First-principles data

We ran r2SCAN on Sc₆UN₈ in Fm-3m and found that its calculated band-gap energy is 0.95 eV. When K3NiS2 in R-3c is calculated with r²SCANh, the V/N is 30.5 Å3/atom.